Calculated properties

| crystal | symmetry | measured | method | formation energy from the elements [eV/atom] |
|---|---|---|---|---|
| KMnTiCl6 | C2/c | - | r²SCAN+U+rVV10 | -1.90 |
| Ba6PS4 | Cmcm | - | r²SCAN+rVV10 | -2.03 |
| TiV2P | Cmcm | - | r2SCAN meta-GGA | -0.84 |
| KNaAuBi | P21/m | - | r²SCAN+rVV10 | -0.45 |
| Co2TiIn | Fm-3m | - | r2SCAN meta-GGA | -0.27 |
| BaSr3Ga2 | Pmc21 | - | r2SCAN meta-GGA | -0.29 |
| Rb2Pu2ZrSe6 | C2/m | - | r²SCAN+rVV10 | -1.75 |
| LiBaBiSe3 | P21/m | - | r²SCAN+rVV10 | -1.34 |
| Pa2O2SeS2 | R-3m | - | r²SCAN+rVV10 | -2.58 |
| Rb3Sm2YTe6 | C2/m | - | r²SCAN+rVV10 | -1.67 |
| zinc orthovanadate | C2/c | - | r2SCAN meta-GGA | -2.15 |
| RbPb2BiO4 | C2 | - | r2SCAN meta-GGA | -1.32 |
| LaRu2SiC | Cmcm | - | r2SCAN meta-GGA | -0.61 |
| LaRh2Al3 | P6/mmm | - | r2SCAN meta-GGA | -0.86 |
| TlFeF4 | C2/c | - | r²SCAN+U | -2.45 |
| CaAgFeF6 | P42nm | - | r²SCAN+U | -2.83 |
| Ba3Fe2NpO9 | P-3m1 | - | r²SCAN+U | -2.83 |
| Y3ZnSi3 | Imm2 | - | r2SCAN meta-GGA | -0.78 |
| La8As4Se3S | R-3m | - | r²SCAN+rVV10 | -2.12 |
| Fe4RhPt | F-43m | - | r2SCAN meta-GGA | -0.09 |
| Sr4Mn3O10 | Cmce | - | r²SCAN+U | -2.63 |
| CaAgZn11 | C2/m | - | r2SCAN meta-GGA | -0.14 |
| SrEuAg2Te2F2 | P4mm | - | r2SCAN meta-GGA | -2.12 |
| BaEu2(PO4)2 | R-3m | - | r2SCAN meta-GGA | -3.10 |
| NaCu2CoF6 | P1 | - | r²SCAN+U | -2.07 |
| RhIrTaO6 | P42nm | - | r2SCAN meta-GGA | -1.74 |
| Y2AuIn | Amm2 | - | r2SCAN meta-GGA | -0.75 |
| vanadium oxytrifluoride | P21/c | - | r²SCAN+rVV10 | -2.88 |
| Mn5Ga3 | Cmmm | - | r2SCAN meta-GGA | -0.18 |
| α-copper(II) arsenate | P21/c | formation enthalpy = -1522.6 kJ/mol (298 K) | r²SCAN+U | -1.18 |
| Hf2Ir3Si | R-3m | - | r2SCAN meta-GGA | -0.98 |
| Ca2Au7Zn12 | P-6 | - | r2SCAN meta-GGA | -0.37 |